rev-vdW-DF2 predicts that SiF2I2 adsorbed on Si-terminated HfSi(210) (axes b < c < a) (remark: this method missed its lab check on binding energies; an adsorbate has partly split) has a ΔG_ads (harmonic approximation, 200 °C, 10 Pa) of -0.79 eV, a ΔG_ads (harmonic approximation, 300 °C, 10 Pa) of -0.53 eV and a ΔG_ads (harmonic approximation, 400 °C, 10 Pa) of -0.28 eV.